Simulation summary

Crystal & System & Method & Remark & Rice-Wang change in the work of separation per solute atom (negative if embrittling) (solute on the Ta fracture surface) [eV] \\
\hline
Ag dopant at the coincident-lattice interphase boundary between Ru(0001) and body-centred cubic Ta(110) & A = 0.76 nm² per solute, coincidence lattice of 6:5 surface meshes, azimuthal rotation 19.5°, Ta strained by 0.2% and -1.8% & RPBE & the same calculation in r2SCAN missed its lab check; an idealized interface, with no sites tried inside the Ta; the conductor would break within itself first & -1.96 \\